First-principles data

Compound  System  Theory  Remark  Dissociation energy at 0 K [eV]
gas-phase dissociation SiH2(PMe3)⁻ (in loosely held pieces) → SiH(PMe3)⁻ + H  -  ωB97M-V//ωB97X-D3(BJ)  not checked against measurements; the ion is at best metastable; a dipole-bound anion wouldn't show in this basis  2.46
Ga(NCO)⁺(g) → Ga(g) + NCO⁺(g)  -  ωB97M-V//ωB97X-D3(BJ)  not checked against measurements  6.40
gas-phase dissociation Ge(O)Me⁻ → GeO + CH3⁻  -  ωB97M-V//ωB97X-D3(BJ)  not checked against measurements  2.55
gas-phase dissociation Et2S2⁺ → CH3CH2S⁺ (rearranged) + CH3CH2S  parent molecule: diethyl disulfide  ωB97M-V//ωB97X-D3(BJ)  not checked against measurements  2.08
gas-phase dissociation Zn(NEt2)2⁺ → Zn(NEt2) + NEt2⁺ (rearranged)  -  ωB97M-V//ωB97X-D3(BJ)  not checked against measurements  1.11
gas-phase dissociation Ru(EtCp)Me(CO)2⁺ → Ru(EtCp)Me(CO)⁺ + CO  -  ωB97M-V//ωB97X-D3(BJ)  not checked against measurements  1.43
gas-phase dissociation GeMeEt⁺ → GeMe⁺ + C2H5  -  ωB97M-V//ωB97X-D3(BJ)  not checked against measurements  1.75
TiCl⁺ → Ti⁺ + Cl in the gas phase  -  ωB97M-V//ωB97X-D3(BJ)  not checked against measurements; unsure, as CCSD(T) disagrees  4.02